DFT results

gaseous [LiF]2, name: lithium fluoride dimer by ωB97X-D3(BJ) -> R_Li–Li 2.228 angstrom, shortest d(Li–F) 1.730 angstrom
gaseous [LiH]2, name: lithium hydride dimer by ωB97X-D3(BJ) -> R_Li–Li 2.265 angstrom, shortest d(Li–H) 1.741 angstrom